First-principles data

Q: What does hybrid DFT (HSE06) give for Au6In2Ge in C2/m (on the lattice of Au6In2Ag)?
A: The calculated band gap is 0.00 eV.

Q: What does DFT (r2SCAN) give for NiAs-type NbS (uniaxial [11-20] strain of -2.25%, laterally clamped)?
A: The density of states within about 0.2 eV of the Fermi level is 0.641 states/eV per atom, the mean Fermi velocity is 5.441 10⁵ m/s, the energy relative to the unstrained cell is 6.333 meV/atom and the uniaxial stress, positive in tension is -5.981 GPa.

Task: estimate the DFT (r2SCAN) result for K5CuBi2 in No. 166.
Answer: calculated band gap 0.70 eV

Task: estimate the DFT (PBEsol) result for Y3ScGa2Se6 in No. 8.
Answer: density of states within about 0.4 eV of the Fermi level 0.476 states/eV per atom